[rev-vdW-DF2//r2SCAN+rVV10] SiO2(101) (α-cristobalite, 4.9 single silanols/nm²), reaction O-InEt2* + NH3 → O-InEt(NH2)* + C2H6 (co-reactant's ligand exchange; following O-H* + InEt3 → O-InEt2* + C2H6; the grafted In is bonded to one O and one OH of the surface), 1.63 nm² cell (remark: not checked against measurements; includes a rearrangement of the surface): adsorption energy before reaction (negative if bound) = -0.73 eV
[r2SCAN+rVV10] adsorbed W monomer on Si(100)-(2×1) with one Cl at each end of every surface dimer, including any reaction with the surface (remark: this method missed its lab check; an atom lies within the surface; it reacts with the surface, and a lower structure may well be missing): binding energy against the free atom (positive if bound) = 5.11 eV
[RPBE-D3//r2SCAN+rVV10] SiH2Cl2 adsorbate on the clean (110) face of rutile-structured GeO2, coverage 0.93 per nm², intact (remark: not checked against measurements; depends on the slab's thickness; at best metastable, as a reacted form is lower in r2SCAN+rVV10): adsorption energy (negative if bound) = -0.57 eV
[r2SCAN on HSE06 geometries] zircon (ZrSiO4), O-site vacancy adjacent to interstitial H (V_O–H_i), charge -2, spin 1/2, about C1 symmetry, nucleus: Zr with 1 H at 1.87 Å and 6 O at 2.23 to 2.66 Å, with the most spin: net spin on the atom (in its Voronoi cell) = 0.390 electrons
[r2SCAN meta-GGA] RhSi (space group Pnma), Be replacing Si (Be_Si): Bader charge of Be = 1.50 e, magnetic moment of Be = 0 μB, relaxation volume = -4.0 Å³, shortest Be-Rh distance = 2.39 Å, shortest Be-Si distance = 2.58 Å
[B3LYP-D4/C-PCM] first transition state in the aqueous cleavage of the Si-Si bond of SiH(OSiH3)2-SiH3 (a cluster model of silicon's native oxide) by water (helped by H3PO4), 3 further explicit waters, etchant at 1 mol/L, associative path; at this point: Si-O forms and H transfer: Si-Si distance (bond to the leaving group) = 2.348 Å, magnitude of the imaginary frequency = 160 cm-1, Si-O distance (forming bond) = 1.915 Å, angle between the forming bond and the bond to the leaving group = 92 degrees
[GGA-PBEsol] antipolar orthorhombic (Pbca) Hf0.5Zr0.5O2 doped with 3.12 cat.% Sr, charge-compensated by oxygen vacancies on 1.56% of the O sites, clamped to the polar phase's (001) plane at +1% biaxial strain, in its own lowest orientation, one quasi-random Zr16Hf15SrO63 cell (remark: not checked against measurements): energy relative to the polar Pca21 film = -17.8 meV per formula unit
[rev-vdW-DF2] CH overlayer on the Al/Cu-terminated θ-CuAl2(101) surface, 1.41 nm² cell (remark: not checked against measurements; the surface itself rearranges; may be far too high, as forms that rebuild the surface were set aside): mean formation energy per adsorbate (8.5 per nm², against CH4(g) and H2(g)) = 1.60 eV, mean formation energy per adsorbate (9.2 per nm², against CH4(g) and H2(g)) = 1.62 eV
[LAK on r2SCAN geometries] amorphous In-Ga-Zn oxide (In:Ga:Zn = 2:3:1), O atom (bonded to 1 In and 2 Ga; 2.98 Å from the defect) at interstitial H (charge +1; as a hydroxyl; nearest metals Ga at 2.6 Å, Zn at 2.6 Å, In at 2.7 Å, In at 2.7 Å and In at 2.7 Å) (remark: such values missed their lab check; a learned potential made the glass; the structure isn't a minimum in HSE06; includes a lasting rearrangement of the glass): quadrupole coupling C_Q of ¹⁷O = 4.98 MHz
[r2SCAN+rVV10 on rescaled rev-vdW-DF2 geometries] diffusion of O toward the bulk at the stepped Ir(211) surface, the most weakly bound atom of an adsorbed layer of 15.1 O atoms/nm² (11 per cell), with the others left on the surface, from its most stable site on the surface to that up to 2.15 Å deep (remark: not checked against measurements): overall barrier (without zero-point energy) = 2.34 eV
[PBE0-D3(BJ)//ωB97X-D3(BJ)] pre-reactive complex for the protonolysis reaction GaF2I + HI → GaFI2 + HF in the gas phase, singlet (remark: not checked against measurements): enthalpy at 298 K relative to the separated reactants = -35.6 kJ/mol
[HSE06 hybrid DFT] beta-Ga2O3, Ca replacing Ga adjacent to In replacing Ga (Ca_Ga–In_Ga), charge +1, spin 1, on the Ga site with 6 O at a mean 2.00 Å and the Ga site with 6 O at a mean 2.00 Å, about C1 symmetry: net spin on all the Ca atoms = 0.00 electrons, net spin on all the Ga atoms = -0.03 electrons, net spin on all the In atoms = 0.00 electrons, net spin on all the O atoms = 2.03 electrons
[ωB97M-V//ωB97X-D3(BJ)] gas-phase reaction between Cu(acac)2 and SiCl4 that forms Cu(acac)Cl and SiCl3OC(CH3)(CHC(CH3)(O)), acac: acetylacetonate (remark: not checked against measurements): transition-state enthalpy at 298 K (relative to the separated reactants, doublet path, step 2 of 2) = 16.7 kJ/mol
[LAK ΔSCF on r2SCAN geometries] amorphous In-Ga-Zn oxide (In:Ga:Zn = 5:1:6), O atom (neighbours Zn at 2.00 Å (which has 4 O), Zn at 2.01 Å (4 O), In at 2.14 Å (6 O), In at 2.34 Å (6 O)), defect-free, quenched sample 6 (remark: not checked against measurements; a learned potential made the glass): core-level O 1s binding-energy shift (relative to its element's mean in the defect-free film) = -0.02 eV
[RPBE] W at the Rh(111)/N-terminated wurtzite AlN(000-1) coincidence interface, one solute atom per 0.75 nm², matched at 4:3 surface cells, rotated by 30°, AlN strained by -0.1% and -0.1% (remark: the same calculation in r2SCAN missed its lab check; an idealized interface, with no sites tried inside the AlN; includes a transfer of charge that parted faces wouldn't have): Rice-Wang change in the work of separation per solute atom (negative if embrittling) (solute on the AlN fracture surface) = -0.74 eV
[LDA on r2SCAN+rVV10 geometries] a shorted capacitor of wurtzite AlN (0001) between Pt(111) electrodes, 8 cation planes thick, fcc Pt strained to fit the film, single domain, with 1/3 O added for each outermost cation at its top interface, polarized away from the top interface (remark: not checked against measurements; an electrode reconstructed; an interface reacted; an electrode reconstructed in the reference capacitor; includes any change in the interface's reconstruction): energy change from the stoichiometric interface (relative to O2 at 0 K, uncorrected) = -2.57 eV per O added